crystal & space group & case & functional & remark & result \\
\hline
monoclinic HfO2 & P21/c & Zr on Hf's site, neutral, 1e20 defects/cm³, averaged over directions & HSE06 (partly with r2SCAN force constants) + T-matrix and Boltzmann transport & the same calculation in r2SCAN missed its lab check; the host's anharmonic force constants fit less well than usual & LTC at room temperature with a 20 nm boundary MFP 5.23 W/(m K); LTC at room temperature with a 100 nm boundary MFP 8.14 W/(m K); LTC at room temperature with a 1000 nm boundary MFP 11.3 W/(m K) \\
amorphous InGaZnO4 & - & O atom (bonded to 2 In and 2 Zn at 1.94 to 2.17 Å), defect-free, quenched sample 1 & r2SCAN & such values missed their lab check; a learned potential made the glass & ¹⁷O NMR quadrupolar coupling parameter C_Q 1.78 MHz; asymmetry parameter of the nuclear quadrupole interaction 0.31 \\
wz-GaN:Zn,Si with 16.7% Zn and 16.7% Si as percentages of all cation sites & - & (0001) film, +2% biaxial strain, one Ga32Zn8Si8N48 SQS & r2SCAN+rVV10 & - & mass density ρ 5.574 g cm⁻³; effective polar phonon frequency normal to the c axis 514 cm⁻¹; effective polar phonon frequency parallel to c 518 cm⁻¹ \\
HfCp2Me2 adsorbed on TiN(111), with a full layer of O in the places of the next N, and H on one O in three & - & coverage 1.08 per nm², intact & r2SCAN+rVV10 & an idealized termination & closest nonbonded contact between adsorbate C and surface H 2.22 Å; largest Hf-C bond length change upon adsorption -0.017 Å \\
substitutional defect Sn_In in an unsupported InSe sheet one monolayer thick & - & - & r2SCAN+rVV10+SOC & such values missed their lab check & trap level E_t − E_v (+/0) 1.46 eV; trap depth E_c − E_t (+/0) 0.59 eV; charge-state transition energy E(+1/0) on the absolute vacuum scale -4.78 eV; trap level E_t − E_v (0/-) 1.93 eV; trap depth E_c − E_t (0/-) 0.12 eV; charge-state transition energy E(0/-1) on the absolute vacuum scale -4.31 eV \\
gas-phase reaction BEtCl2 → BHCl2 + C2H4 & - & - & PBE0-D3(BJ) & - & modulus of the imaginary harmonic frequency of the transition structure 344 cm⁻¹; d_TS(C-H), breaking bond 1.833 Å; d_TS(B-C), breaking bond 1.815 Å; B-H distance of the forming bond at the TS 1.223 Å \\
pristine W(110) & - & reaction benzotriazole → C6H4N3* + H* (by C-H scission), in-plane cell area 1.13 nm² & r2SCAN+rVV10 & not checked against measurements & energy change of reaction from isolated reactants to adsorbed products -4.65 eV \\
wz-GaN:Sr,Ti with 8.33% Sr and 8.33% Ti as percentages of all cation sites & - & zero stress, single Ga40Sr4Ti4N48 SQS, homogeneous polarization switching via the nonpolar h-BN-like phase & LDA & the same calculation in r2SCAN+rVV10 missed its lab check; real films switch at far lower fields & ideal coercive field from the steepest point of the switching energy profile, forward 36.0 MV/cm; intrinsic coercive field for backward switching, from the steepest slope of the energy path 35.8 MV/cm \\
α-cristobalite SiO2(101) slab with single (Q3) silanols at a coverage of 4.9 nm⁻² & - & Cl atom (in Cl2H2MoNO; bonded to Mo; accepting an H bond from O; one of 2 alike) of the adsorbed product of the step O-MoOCl3* + NH3 → O-MoOCl2(NH2)* + HCl (earlier: MoOCl4 binds at O-H and loses Cl as HCl), surface coverage 0.61 nm⁻² & r2SCAN ΔSCF on r2SCAN+rVV10 geometries & not checked against measurements; the product may have lower forms & ΔBE(Cl 2p3/2) vs. Cl bonded to Mo in MoOCl4(g) -1.45 eV; initial-state contribution to the Cl 2p3/2 core-level shift relative to Cl bonded to Mo in gas-phase MoOCl4 -1.13 eV; final-state contribution to the Cl 2p3/2 core-level shift relative to Cl bonded to Mo in gas-phase MoOCl4 -0.32 eV \\
Si-doped GaAs (F-43m, 6.25% of Ga sites substituted, 1.4×10²¹ cm⁻³) & - & periodic neutral impurities, r2SCAN lattice of the undoped host, spin-orbit coupling neglected & TASK on r2SCAN geometries & not checked against measurements & number of conduction-band electrons per donor 1 \\
pristine Mo(110) & - & reaction Ru(EtCp)2 → C14H17Ru* + H* (by C-H scission; Ru(EtCp)2 = bis(ethylcyclopentadienyl)ruthenium) at a full inhibitor layer of acetic acid (bound by AcOH → C2H3O* + O* + ½ H2; 3.9 per nm²), less one molecule per cell,, 1.54 nm² periodic slab, gas held at 10 Pa & transition-state theory on rev-vdW-DF2//r2SCAN+rVV10 & not checked against measurements; with estimated vibrations & E_a(from adsorbed state, 250 °C) in the Arrhenius rate law 0.72 eV; log10 of the rate constant from the adsorbed state in s⁻¹ at 250 °C 5.9; log10 k_r (reverse reaction, k_r in s⁻¹) at 250 °C 11.2; log10 of the reactive sticking probability at 250 °C -3.3 \\
the aqueous cleavage of the Si-O bond of Si(OSiH3)F2-OSiH3 (a cluster model of SiO2) by water (helped by H2PO4⁻) & - & 3 further explicit waters, etchant at 1 mol/L, associative path & ωB97M-V/C-PCM//B3LYP-D4 & this method missed its lab check; the change with temperature is unreliable & log10(k_Eyring/s⁻¹) per bond at 80 °C with 1 mol/L etchant 5.6; log10(k_Eyring/s⁻¹) per bond at 160 °C with 1 mol/L etchant 5.1 \\